Simulation summary

HSE06 ΔSCF on r2SCAN+rVV10 geometries run on fluorinated monoclinic HfO2(-111), with 18.3 F per nm², In atom (bonded to 2 C, and to F of the surface) of intact adsorbed InMe3, coverage 0.76 per nm² (remark: not checked against measurements; the surface is metastable, as it has a lower form; partly dissociated, with a bond stretched by over 18%; at best metastable, as a reacted form is lower; a bond of the surface opens) finished: ΔCEBE(In 3d5/2) relative to In bonded to 3 C in gas-phase InMe3 = 1.78 eV
PBEsol ΔSCF on r2SCAN+rVV10 geometries run on hydroxylated bixbyite In2O3(111), with 3.4 bridging OH per nm², surface In atom (bonded to 5 O, and to N of the adsorbate; 1.3 Å below the adsorbate-free surface's top heavy atom) beside the adsorbed product of the step O-H* + SiH2(NEt2)2 → O-SiH2(NEt2)* + HNEt2, coverage 0.56 per nm² (remark: its lab check passed, but had no case like this; the product may have lower forms) finished: XPS chemical shift of In 3d5/2 from the substrate component = 0.18 eV
PBEsol ΔSCF on r2SCAN+rVV10 geometries run on clean InAs(110), surface In atom (bonded to 3 As, and to O of the adsorbate; 0.6 Å below the adsorbate-free surface's top heavy atom; one of 2 alike) beside the adsorbed product of the step MoO2Cl2 → MoO2Cl* + Cl*, surface coverage 0.64 nm⁻² (remark: its lab check passed, but had no case like this; the product may have lower forms) finished: XPS chemical shift of In 3d5/2 from the substrate component = 0.07 eV
r2SCAN ΔSCF on r2SCAN+rVV10 geometries run on bare In0.5Ga0.5As(110), surface In atom (bonded to 2 As, and to 2 O of the adsorbate; 0.7 Å below the adsorbate-free surface's top heavy atom) beside intact adsorbed RuO4, coverage 0.69 per nm² (remark: its lab check passed, but had no case like this; the alloy is an ordered stand-in; a bond of the surface opens) finished: XPS chemical shift of In 3d5/2 from the substrate component = 0.45 eV, initial-state contribution to the In 3d5/2 core-level shift relative to the substrate peak = 0.09 eV, In 3d5/2 core-level shift from the substrate line (final-state part only) = 0.36 eV